First-principles data

Task: estimate the HSE12s result for MnAl (Pm-3m).
Answer: total magnetic moment per atom 1.9 μB per atom

Task: estimate the HSE06 result for Zn-site Hg (site 2 of 2) in monoclinic Ba2Zn2PAsO (Cm) (1 in 8) (remark: doubtful: it includes the strain energy of another functional's geometry).
Answer: substitution energy E_sub 1.2 eV

In experiments on undoped CdSiP2 (chalcopyrite, I-42d), the band gap is 2.2 eV (298 K).
Task: estimate the optB88-vdW result for Cd-site Pb in cadmium silicon phosphide chalcopyrite (1 in 10).
Answer: calculated maximum gap around the Fermi energy 0.585 eV and calculated ε(lowest unoccupied) − ε(highest occupied) 0.539 eV

Task: estimate the PET-OMat-S (machine-learned potential) result for cubic MoPd12 (Im-3).
Answer: arithmetic mean of the Voigt and Reuss shear moduli 46.13 GPa, Hill-averaged Young's modulus 125.8 GPa, C11 231.1 GPa, C12 115.8 GPa, C44 39.74 GPa and Poisson's ratio (Voigt–Reuss–Hill average) 0.364

Experiment gives PbO (P4/nmm) a band gap of 1.92 eV (α-PbO litharge, tetragonal).
Q: What does GW (G0W0@HSE06) give for alpha-lead(II) oxide?
A: The calculated maximum gap around the Fermi energy is 1.930 eV and the calculated ε(lowest unoccupied) − ε(highest occupied) is 1.930 eV.

Task: estimate the r2SCAN result for the (0001) surface of La3Co3Sb (P63/m) (4.2 Å film).
Answer: surface energy per unit area 1.0 J/m^2

Task: estimate the HISS result for triclinic SrAu10Zn2 (P-1).
Answer: electronic density of states near the Fermi level (within about 0.4 eV) 0.238 states/eV per atom

Task: estimate the PBEsol result for Ti-site In in NiAs-type titanium monoselenide (1 in 18).
Answer: substitution energy E_sub 3.6 eV

Task: estimate the r2SCAN+rVV10 result for the (100) surface of MgTi2Ga2 (P4/mbm) (10.4 Å film).
Answer: electronic density of states near the Fermi level (within about 0.2 eV) 0.808 states/eV per atom

Task: estimate the PBEsol+DMFT result for cubic Sr2FeRuO6 (Fm-3m).
Answer: largest screened d-shell local moment in the paramagnetic phase 4.568 μ_B and highest instantaneous on-site magnetic moment of the d electrons 4.611 μ_B

Task: estimate the HSE06 result for Te-site Bi in orthorhombic BaH2TeO2F4 (Pmn2_1) (1 in 4).
Answer: substitution energy E_sub 0.9 eV

Q: What does PBEsol give for a (001) film of CrPd4 (about 8 Å thick) (remark: not the ground state)?
A: The a-axis lattice constant is 6.087 Å, the average nearest-neighbour interatomic distance is 2.651 Å and the height difference Δz between the highest and lowest atoms is 5.747 Å.

Q: What does optB88-vdW give for the (11-20) face of rhombohedral LaIrAs2 (R-3m) (4.1 Å film)?
A: The E_vac − E_F is 3.7 eV.

Task: estimate the r2SCAN result for tetragonal Sn4GeSe5 (I4).
Answer: electron band mass 0.18 m_e

Q: What does HSE06 give for the (100) face of tetragonal BeAg2SnS4 (I-4) (5.6 Å film)?
A: The ionisation energy is 6.1 eV.

Task: estimate the PBEsol result for the (100) surface of Rb2PBr5 (I4mm) (11.6 Å film).
Answer: surface energy per unit area 0.1 J/m^2

Q: What does PBEsol give for the (10-10) face of hexagonal Co2Pd (P-62m) (7.8 Å film)?
A: The total magnetic moment per atom is 1.3 μB per atom.

Q: What does r2SCAN give for neutral antisite P on the Cu sublattice in tetragonal LaCu4P3 (P4/mmm) (32-atom cell)?
A: The electronic density of states near the Fermi level (within about 0.4 eV) is 0.292 states/eV per atom.

Q: What does PBEsol give for a film, in (001) orientation, of BaMgS2 (about 9 Å thick (on the ordered crystal's own axes), with Pb for the outermost Ba)?
A: The ionisation energy is 5.4 eV.

Experiment gives undoped Cu2CdGeSe4 (α, stannite type, I-42m) a band gap of 1.2 eV.
Q: What does HSE06 give for Cu-site Mg in stannite copper cadmium germanium selenide (I-42m) (1 in 8) (remark: doubtful)?
A: The calculated maximum gap around the Fermi energy is 0.715 eV.

Task: estimate the MS0 result for trigonal diplatinum silicide (P31m).
Answer: electronic density of states near the Fermi level (within about 0.4 eV) 0.187 states/eV per atom

Task: estimate the r2SCAN result for a neutral vacant Be site in tetragonal BeZnTe2 (P-4m2) (32-atom cell) (remark: doubtful: the moment doesn't fit the electron count, so bands are partly filled on this k-mesh).
Answer: total spin magnetic moment of the cell 0.889 μ_B and highest spin moment of any atom 0.074 μ_B

Q: What does r2SCAN give for hexagonal YNi6Ge6 (P6/mmm)?
A: The E_f is -0.4 eV/atom.

Task: estimate the r2SCAN result for the (100) face of tetragonal CaHf2Ir2 (I4/mmm) (4.4 Å film).
Answer: surface energy per unit area 1.6 J/m^2

Task: estimate the PBEsol result for tetragonal Sc2ZrIn (I-4m2).
Answer: calculated band gap E_g 0.0 eV

Task: estimate the LDA+SOC result for the (100) face of tetragonal WFeIr2 (I4/mmm) (3.8 Å film).
Answer: total magnetic moment per atom 0.6 μB per atom

Task: estimate the LAK result for monoclinic Mg6Te5Se (C2/m).
Answer: mixing energy relative to MgSe and MgTe in the Fm-3m structure 16.82 meV atom⁻¹

Q: What does HISS give for the (100) face of tetragonal BeZn3Te4 (I-42m) (11.9 Å film)?
A: The ionisation energy is 6.2 eV.

Q: What does PBEsol give for Au substituting for Pb in SrPbHf2O6 (Amm2) (1 in 4)?
A: The total spin magnetic moment of the cell is 1 μ_B and the highest spin moment of any atom is 0.473 μ_B.

Q: What does HSE06 give for Nb-site Mo in cubic double perovskite strontium aluminum niobate (1 in 4)?
A: The calculated maximum gap around the Fermi energy is 1.931 eV, the calculated ε(lowest unoccupied) − ε(highest occupied) is 1.561 eV, the total spin magnetic moment of the cell is 1 μ_B and the highest spin moment of any atom is 0.800 μ_B.

Q: What does HSE06 give for a neutral vacant Ga site (site 6 of 6) in triclinic Ga6P2AsSb3 (P1) (24-atom cell)?
A: The calculated ε(lowest unoccupied) − ε(highest occupied) is 0.000 eV.

Q: What does HISS give for the (11-20) face of hexagonal BaCaS2 (P6_3/mmc) (4.2 Å film)?
A: The calculated band gap E_g is 3.5 eV.